[WC] CdCu2GeS3Te (Cm), (010)-oriented surface, 15.8 Å slab: ionization energy = 5.39 eV
[r²SCAN] D88 Zr5Si3, Bi_{Zr} (8-fold site), sublattice concentration 1/20: density of states within about 0.4 eV of the Fermi level = 0.528 states/eV per atom
[GGA-PBEsol] FrAt (Pm-3m), (110)-oriented surface, 9.9 Å slab: surface energy = 0.12 J/m²
[TM] SrScPt2In (I-4m2), Nb substituting for Sc, 1 in 5: density of states within about 0.4 eV of the Fermi level = 0.692 states/eV per atom